[HSE06+D3(BJ)] Hf3ZrS6Se2 [Pm], neutral Hf vacancy (site 3 of 3), 24-atom cell, from the pure elements (remark: doubtful: it includes the strain energy of another functional's geometry): formation energy = 7.49 eV
[GGA-PBEsol] Cu2CaGe [#194], neutral Cu self-interstitial, vs. pure elements, 32 atoms/cell: formation energy = 0.34 eV
[r²SCAN] Pd12Ti3Y [#123], neutral missing Ti atom (site 2 of 2), vs. pure elements, 32 atoms/cell: formation energy = 3.88 eV
[GGA-PBEsol] Sn2In3Au4Sb [#156], neutral missing In atom (site 1 of 3), vs. pure elements, 30 atoms/cell: formation energy = 0.83 eV
[SevenNet-0 (machine-learned potential)] Zn2MgTe3 [#119], neutral missing Te atom (next to 4 Zn), vs. pure elements, 30 atoms/cell: formation energy = 2.58 eV
[PET-OMat-S (machine-learned potential)] A15 AuNb3, neutral missing Au atom, 32-site supercell, μ_Au at the Au-rich limit: formation energy = 3.43 eV
[MACE-MPA-0 (machine-learned potential)] BeGePAs [I212121], neutral Ge-on-P antisite, 64-atom cell, from the pure elements: formation energy = 0.97 eV
[WC] La2FeAlO6 [I4/m], neutral La vacancy, 40-atom cell, from the pure elements (remark: not the ground state; doubtful: it includes the strain energy of another functional's geometry): formation energy = 9.14 eV
[SevenNet-0 (machine-learned potential)] Al3AgBa [#107], neutral missing Al atom (4-fold site), vs. pure elements, 25 atoms/cell: formation energy = 0.86 eV
[LDA] Co4La2Ge3As [#99], neutral As self-interstitial, vs. pure elements, 30 atoms/cell (remark: doubtful: it includes the strain energy of another functional's geometry): formation energy = 1.91 eV
[r2SCAN+D3(BJ)-ATM] GaHf4C2Se [#187], neutral missing Hf atom (site 1 of 2), vs. pure elements, 32 atoms/cell: formation energy = 4.05 eV
[r2SCAN+rVV10] NbMo2TiSe8 [#25], neutral missing Se atom (next to 2 Mo and 1 Ti), vs. pure elements, 24 atoms/cell: formation energy = 2.35 eV
[HSE] Ti2ScSr3O9 [#164], neutral missing Sr atom (site 1 of 2), vs. pure elements, 30 atoms/cell (remark: doubtful: it includes the strain energy of another functional's geometry): formation energy = 10.78 eV
[PET-MAD-S 1.6 (machine-learned potential)] uranium boron carbide [#63], neutral interstitial H, vs. pure elements, 24 atoms/cell: formation energy = 0.53 eV
[GGA-PBEsol] AgIn6Au5Sn3 [P1], neutral Au-on-In antisite (site 5 of 6), 30-atom cell, from the pure elements: formation energy = 0.64 eV
[r2SCAN+D3(BJ)] Ga2In6As7Sb [#8], neutral missing As atom (site 5 of 7), vs. pure elements, 48 atoms/cell (remark: doubtful: it includes the strain energy of another functional's geometry): formation energy = 2.88 eV
[optPBE-vdW] Mg3Ga2GeO8 [Cm], neutral O vacancy (site 1 of 8), 28-atom cell, from the pure elements (remark: doubtful: it includes the strain energy of another functional's geometry): formation energy = 4.83 eV
[PET-OMat-S (machine-learned potential)] AlGaIn6N8 [#6], neutral missing N atom (site 8 of 8), vs. pure elements, 32 atoms/cell: formation energy = 0.98 eV
[r2SCAN+SOC] Zn2CdSeTe2 [#119], neutral missing Zn atom, vs. pure elements, 30 atoms/cell (remark: doubtful: it includes the strain energy of another functional's geometry): formation energy = 2.62 eV
[PET-OMat-S (machine-learned potential)] Sc3ZrSn2N2 [P3m1], neutral N vacancy (next to 3 Sc and 3 Zr), 32-atom cell, from the pure elements: formation energy = 4.50 eV
[r2SCAN+rVV10] Al5Co6Ti [#65], neutral missing Al atom (site 3 of 3), vs. pure elements, 36 atoms/cell (remark: doubtful: it includes the strain energy of another functional's geometry): formation energy = 3.04 eV
[rev-vdW-DF2] Pt3CaB [#187], neutral interstitial N, vs. pure elements, 30 atoms/cell (remark: doubtful: it includes the strain energy of another functional's geometry): formation energy = 1.80 eV
[optB88-vdW] HfAgKF6 [#149], neutral interstitial He, vs. pure elements, 27 atoms/cell (remark: doubtful: it includes the strain energy of another functional's geometry): formation energy = 0.02 eV
[r²SCAN] HgCs2F5 [#123], neutral missing F atom (5-fold site), vs. pure elements, 32 atoms/cell: formation energy = 1.13 eV
[HSE] PtPd4Cu3 [Pmma], neutral Cu vacancy (site 1 of 3), 32-atom cell, from the pure elements (remark: doubtful: it includes the strain energy of another functional's geometry): formation energy = 1.72 eV
[r²SCAN] Ag2Cu7 [P-31m], neutral Ag vacancy, 27-atom cell, Ag-rich: formation energy = 0.35 eV
[HSE] Al3Ir2La [#63], neutral Ir-on-Al antisite defect (9-fold site), vs. pure elements, 24 atoms/cell (remark: doubtful: it includes the strain energy of another functional's geometry): formation energy = 1.08 eV
[MACE-MPA-0+D3(BJ) (machine-learned potential)] iodine chloride [#8], neutral I-on-Cl antisite defect (1-fold site), 32-site supercell, μ_I at the I-rich limit: formation energy = -0.75 eV
[PET-MAD-S 1.6 (machine-learned potential)] NaInSb [P1], neutral In vacancy (9-fold site), 36-atom cell, from the pure elements (remark: doubtful): formation energy = 1.34 eV
[optB88-vdW] AuMgSb [#119], neutral missing Au atom, biaxially strained by -2% in the (001) plane, supercell of 24 atoms, pure-element chemical potentials: formation energy = 0.26 eV
[r2SCAN+D4] Ca3Ag2Zn [Cmmm], neutral H interstitial, 24-atom cell, from the pure elements: formation energy = -0.46 eV
[LDA] Ga3PSb2 [#146], neutral missing Sb atom (site 2 of 2), vs. pure elements, 24 atoms/cell (remark: doubtful: it includes the strain energy of another functional's geometry): formation energy = 2.30 eV